H4NiO2Br2 (No. 12) | HLE16 | net spin moment: 0.22 μB/atom
Co2TiP2 (No. 139) | optPBE-vdW | V/N: 12.3 Å³/atom